Simulation summary

Within MACE-MPA-0 (machine-learned potential), the (110) surface of Ru2 V3 (#123) (film 4.2 angstroms in thickness) is found to have a γ_surf of 2.19 J m⁻².

Within GGA-PBEsol, the (110) surface of Co1 Hf1 Mn1 Nb1 (#216) (film 8.7 angstroms in thickness) is found to have a γ_surf of 2.35 J m⁻².

Within DFT-LDA, the (0001) surface of Zn4Al3 (P63/m) (11.5 Å film) (remark: doubtful: it includes the strain energy of another functional's geometry) is found to have a γ_surf of 0.74 J m⁻².

The (10-10) surface of Ta2Co3Sn (P63/mmc) (4.3 Å film) was studied in PET-OMat-S (machine-learned potential), where its γ_surf equals 2.57 J m⁻².

The (10-10) surface of MgZn2O3 (P-3m1) (10.4 Å film) was studied in MACE-MPA-0 (machine-learned potential), where its γ_surf equals 1.97 J m⁻².

The (001) surface of Mo1 W6 (#139) (film 11.0 angstroms in thickness) was studied in r²SCAN, where its γ_surf equals 4.36 J m⁻².

Within r²SCAN, the (010) surface of Cd3 K2 P4 Sn1 (#8) (film 8.6 angstroms in thickness) is found to have a γ_surf of 0.51 J m⁻².

Within SevenNet-l3i5 (machine-learned potential), the (101) surface of K2SCl4Br2 (I4/m) (5.7 Å film) is found to have a γ_surf of 0.02 J m⁻².

The (110) surface of Ga1 Mg1 Ni1 Ru1 (#216) (film 6.3 angstroms in thickness) was studied in HISS (remark: doubtful: it includes the strain energy of another functional's geometry), where its γ_surf equals 1.90 J m⁻².

The (11-20) surface of In2CuAu3Sn3 (P3m1) (6.9 Å film) was studied in r2SCAN+SOC (remark: doubtful: it includes the strain energy of another functional's geometry), where its γ_surf equals 0.62 J m⁻².

The (11-20) surface of Mn1 Pd1 S2 (#166) (film 9.3 angstroms in thickness) was studied in MACE-MPA-0 (machine-learned potential), where its γ_surf equals 0.62 J m⁻².

Within HSE, the (0001) surface of Al4 Co3 (#166) (film 6.4 angstroms in thickness) (remark: doubtful: it includes the strain energy of another functional's geometry) is found to have a γ_surf of 1.84 J m⁻².

Within HSE, the (100) surface of Al1 Ca1 Ir2 Zr1 (#119) (film 6.3 angstroms in thickness) (remark: doubtful: it includes the strain energy of another functional's geometry) is found to have a γ_surf of 1.46 J m⁻².

The (11-20) surface of Sb1 Sc2 Se1 (#166) (film 9.9 angstroms in thickness) was studied in GGA-PBEsol, where its γ_surf equals 1.01 J m⁻².

Within r2SCAN+rVV10, the (10-11) surface of ilmenite-type NaMnCl3 (film 10.8 angstroms in thickness) is found to have a γ_surf of 0.40 J m⁻².

Within r²SCAN, the (101) surface of Al2 Co5 Ti3 (#123) (film 11.4 angstroms in thickness) (remark: doubtful) is found to have a γ_surf of 2.82 J m⁻².